[r2SCAN meta-GGA] Sr4HgF10 (I4/m): quadrupole coupling size (Hg) = 1.13 MHz, highest NQR line (Hg) = 0.565 MHz
[HSE06 with spin–orbit coupling] CsMnO4 (Pnma, #62), mobile holes (h⁺) (remark: The holes are so heavy that they may hop rather than move in bands, which the calculation assumes): highest power factor over relaxation time (600 K) = 10 ×10¹⁰ W/(m K² s), highest power factor over relaxation time (900 K) = 9.8 ×10¹⁰ W/(m K² s)
[r2SCAN meta-GGA] Co2NiSi2 (Pmma, #51): Curie temperature = 56 K, mean field temperature = 65 K, Curie Weiss temperature = 65 K
[r2SCAN meta-GGA] Hf2IrPd (C2/m, #12), iridium-193 Mössbauer spectra: quadrupole splitting (Ir) = 4.30 mm/s, field gradient Vzz (Ir) = 27.2 ×10²¹ V/m², field gradient's asymmetry (Ir) = 0.39
[r2SCAN with spin–orbit coupling] Fr2VAs2 (Ibam): orbital moments (spins along c, As) = 0.007 μB, orbital moments (spins along [1 0.53 0], V) = -0.029 μB, orbital moments (spins along [1 0.53 0], As) = 0.005 μB
[r2SCAN meta-GGA] Sc4Ag3 (I4/mmm, #139): electrons outside the atoms per formula unit = 0.36
[r2SCAN+U] hexagonal Rb2MnF6: rms displacement along one axis at 0 K (Rb) = 0.052 Å, rms displacement along one axis at 0 K (Mn) = 0.044 Å, rms displacement along one axis at 0 K (F) = 0.070 Å
[r2SCAN meta-GGA] BaHf(BO3)2 (R-3c): electron polaron mass = 4.1 m_e
[r2SCAN shifted to the HSE06 gap] Sr3SF3 (R-3, #148): refractive index at 589 nm = 1.93
[r2SCAN with HSE06 band edges] TiO2(B), Ni substituting for Ti, site 4i at 0.1 0 0.21, in the growth that favours it most: formation energy with Fermi level at valence band top (charge +3) = -1.07 eV
[r2SCAN meta-GGA] Nb2Au (P4/nmm), 197Au Mössbauer spectrum: quadrupole splitting (Au) = -1.14 mm/s, field gradient Vzz (Au) = -10.8 ×10²¹ V/m², field gradient's asymmetry (Au) = 0.00
[r2SCAN with HSE06 band edges] NdOCl (P4/nmm), Fe on Nd's site, in the growth that favours it most: formation energy with Fermi level in mid gap = 0.74 eV
[r2SCAN+U+rVV10] Tl2NiI2Cl2 (Fmmm, #69): electrons per atom (filled shells, Tl 6s) = 2.0, band centre from the valence band top (filled shells, Tl 6s) = -3.91 eV, electrons per atom (filled shells, Tl 6p) = 0.9, electrons per atom (filled shells, Ni 3d) = 8.3, band centre from the valence band top (filled shells, Ni 3d) = -4.64 eV, electrons per atom (filled shells, I 5p) = 5.3
[r2SCAN meta-GGA] HfIrPdGa (I-4m2, #119), iridium-193 Mössbauer spectra: quadrupole splitting (Ir) = -1.96 mm/s, field gradient Vzz (Ir) = -12.7 ×10²¹ V/m², field gradient's asymmetry (Ir) = 0.00
[r2SCAN meta-GGA] Zr2AuZn6 (P-3m1, #164): field gradient Vzz (Au) = 7.90 ×10²¹ V/m², field gradient's asymmetry (Au) = 0.00
[r2SCAN+rVV10] NdPt2(100) [Fd-3m]/ZnSnAs2(100) [I-42d] interface: interface dipole = -1.13 eV
[r2SCAN meta-GGA] La7CoAu2 (C2/c, #15): quadrupole coupling size (Au) = 220 MHz, highest NQR line (Au) = 113 MHz
[r2SCAN meta-GGA] Ti5AuGa2 (I4/mcm, #140) (remark: With all its spins parallel, the crystal lies 6.8 meV per spin above this order in r2SCAN, which is far more than in the model. So its spins don't follow the model, and none of these values can be relied on): Curie Weiss temperature = 552 K
[r2SCAN meta-GGA] Rb2BiMg3F12 (R-3m, #166): volume = 16.1 Å³ per atom
[r2SCAN with spin–orbit coupling] Bi2TeSe2 (R3m), electrons (remark: The undoped crystal's own electrons and holes change the coefficient by 10 μV/K or more up to 10¹⁸ per cm³ at 300 K, up to 10¹⁹ at 600 K and up to 10²⁰ at 900 K, and the second set's often at heavier doping and lower temperature too. Those values hang on the gap, and on giving electrons and holes the same relaxation time. r2SCAN usually makes a gap too narrow. HSE06 gives these bands a gap of 0.05 eV): Seebeck coefficient at 600 K (doping 1e+18 per cm³) = -21 μV/K
[r2SCAN with HSE06 band edges] ZnGa3ON3 (P1, #1), Gd substituting for Zn, site 1a at 0.66 0.84 0.75 (remark: further charges may be stable; 4f levels left out): transition level above valence band (+1/0) = 2.58 eV, transition level below conduction band (+1/0) = 0.03 eV
[r2SCAN meta-GGA] Nb7Au (P4/mmm, #123): field gradient Vzz (Au) = 17.9 ×10²¹ V/m², field gradient's asymmetry (Au) = 0.00, quadrupole coupling size (Au) = 237 MHz, highest NQR line (Au) = 119 MHz
[HSE06 with spin–orbit coupling] TlHgAsS3 (Cmce, #64): undoped conductivity over relaxation time (900 K) = 2.4e-05 ×10¹⁸ per Ω m s
[r2SCAN with HSE06 band edges] PbUO2(SeO3)2 (Pmc21), V on U's site, in the growth that favours it most (remark: further charges may be stable): formation energy with Fermi level at valence band top (charge 0) = 1.90 eV, formation energy with Fermi level at valence band top (charge -1) = 3.11 eV
[r2SCAN meta-GGA] Ca9In4 (I4/m): universal anisotropy index = 2.8
[r2SCAN with spin–orbit coupling] Tl2CrCl5 (P4/mmm, #123): magnetic anisotropy constant = -0.010 MJ/m³, magnetic anisotropy energy = -0.014 meV per magnetic atom
[HSE06 hybrid DFT] InGeIrO6 (P-31c, #163): calculated least direct gap = 1.08 eV
[r2SCAN+rVV10] C19H8AuCl10Tl (P-1): field gradient Vzz (Au) = -91.4 ×10²¹ V/m², field gradient's asymmetry (Au) = 0.14, quadrupole coupling size (Au) = 1209 MHz, highest NQR line (Au) = 607 MHz
[r2SCAN meta-GGA] BaAuIn5 (P4/mmm, #123): field gradient Vzz (Au) = 0.11 ×10²¹ V/m², field gradient's asymmetry (Au) = 0.00, quadrupole coupling size (Au) = 1.42 MHz, highest NQR line (Au) = 0.711 MHz
[r2SCAN meta-GGA] IrPt5 (C2/m, #12): field gradient Vzz (Ir) = -1.98 ×10²¹ V/m², field gradient's asymmetry (Ir) = 0.38, quadrupole coupling size (Ir) = 39.2 MHz, highest NQR line (Ir) = 20.0 MHz
[GW (G0W0@r2SCAN)] KTb2CuS4 (Cmcm, #63) (remark: 4f levels left out): calculated band gap = 2.29 eV
[r2SCAN with HSE06 band edges] KNb3O8 (Cmcm, #63), native Nb interstitial, in the growth that favours it most: formation energy with Fermi level at valence band top (charge +4) = -10.15 eV, formation energy with Fermi level at valence band top (charge +3) = -6.88 eV